1. Na2LiCrF6 (No. 225): PBE+U volume per atom 12.1 Å³/atom
2. Co3NiCu2 (Cm): DFT (PBE) cell length a 13.14 Å, lattice parameter b 2.504 Å, lattice constant c 4.348 Å, ρ_calc 8.916 g/cm³, mean distance to the closest neighbouring atom 2.448 Å, cell angle beta (conventional cell) 109.3 °